First-principles data

Crystal & Space group & Theory & Optical dielectric constant (real part, 633 nm) & Dielectric loss factor ε″ at 633 nm wavelength \\
\hline
SrZn$_{5}$ intermetallic & #62 & DFT-r2SCAN & -2.1 & 29 \\
CaMg$_{15}$In$_{4}$ intermetallic & #123 & DFT-r2SCAN & -28 & 17 \\
LaIrInGa4 & P4/mmm & DFT-r2SCAN & -3.7 & 19 \\
La$_{8}$CuZn$_{2}$ intermetallic & #12 & DFT-r2SCAN & -14 & 24 \\
MnIrPdAl intermetallic & #119 & DFT-r2SCAN & -0.87 & 30 \\
Mg5Ga & Amm2 & DFT-r2SCAN & -35 & 16 \\
Y$_{2}$MgCo intermetallic & #123 & DFT-r2SCAN & 1.3 & 15 \\
ordered Hf$_{0.5}$Ti$_{0.5}$Bi$_{2}$ & #97 & r2SCAN+rVV10 & 8.9 & 32 \\
V$_{6}$Si$_{5}$ (vanadium silicide) & #72 & DFT-r2SCAN & 3.1 & 22 \\
La$_{3}$Pd$_{20}$Si$_{6}$ (lanthanum palladium silicide) & #225 & DFT-r2SCAN & -1.6 & 17 \\
Ti2AgAu & P4mm & DFT-r2SCAN & -4.8 & 29 \\
ZrNb$_{5}$ intermetallic & #65 & DFT-r2SCAN & -5.2 & 16 \\
ScRhAuZn & F-43m & DFT-r2SCAN & -3.8 & 8.6 \\
ScPt$_{2}$In intermetallic & #123 & DFT-r2SCAN & -0.58 & 26 \\
Ti$_{2}$MoNi$_{9}$ intermetallic & #123 & DFT-r2SCAN & 8.9 & 51 \\
CsC$_{8}$ (cesium graphite) & #191 & DFT-r2SCAN & -0.85 & 0.57 \\
CaAu$_{5}$Al$_{2}$ intermetallic & #71 & DFT-r2SCAN & -16 & 16 \\
IrBi4 & No. 88 & r2SCAN+rVV10 & -1.8 & 21 \\
BaZn3Sn3 & R-3m & DFT-r2SCAN & 5.1 & 21 \\
Nb$_{2}$MoRu intermetallic & #123 & DFT-r2SCAN & -7.6 & 43 \\
Sr$_{2}$Cu$_{3}$As$_{4}$ (strontium copper arsenide) & #115 & DFT-r2SCAN & 3.8 & 16 \\
Hf$_{2}$CTe & #160 & DFT-r2SCAN & 4.3 & 15 \\
pyrochlore bismuth iridate & - & DFT-r2SCAN & 1.9 & 1.7 \\
Mg$_{3}$Cu$_{5}$ intermetallic & #65 & DFT-r2SCAN & -9.5 & 8.2 \\
Hf$_{4}$PtZn$_{3}$ intermetallic & #25 & DFT-r2SCAN & -3.6 & 13 \\
TaNbVRh intermetallic & #99 & DFT-r2SCAN & -5.3 & 31 \\
Y$_{6}$RhCu$_{5}$ intermetallic & #65 & DFT-r2SCAN & -3.3 & 6.8 \\
Rh$_{2}$BiSb (rhodium bismuth antimonide) & #187 & DFT-r2SCAN & -6.5 & 12 \\
YPt2Cu3 & P6/mmm & DFT-r2SCAN & -7.4 & 15 \\
La$_{2}$In$_{3}$Sn$_{3}$ intermetallic & #47 & DFT-r2SCAN & -17 & 20 \\
SrNiPdAs2 & I4/mmm & DFT-r2SCAN & -2.7 & 14 \\
Sc$_{2}$Pd$_{5}$Al intermetallic & #55 & DFT-r2SCAN & 7.9 & 24 \\